First-principles data

Crystal & Case & Functional & Remark & Ga 2p chemical shift in binding energy, referenced to the average of all Ga sites in the defect-free film [eV] \\
\hline
a-InGaZnO$_{4}$ (low density, 5.53 g/cc) & Ga atom (neighbours O at 1.85, 1.89, 1.91 and 2.03 Å; H at 1.69 Å; nearest metal In at 2.95 Å; 1.69 Å from the defect) at an O vacancy holding one H (charge -1; as H on metal; the missing O was bonded to 3 In and 1 Ga; nearest metals Ga at 2.0 Å, In at 2.2 Å, In at 2.3 Å, In at 2.7 Å and In at 3.0 Å) & HSE06 ΔSCF on r2SCAN geometries & not checked against measurements; a learned potential made the glass; metals trap two of the electrons, and in HSE06 such forms are almost never as stable as charge +1; without the cell's charged background, about 0.2 eV higher per unit of positive charge & -0.34 \\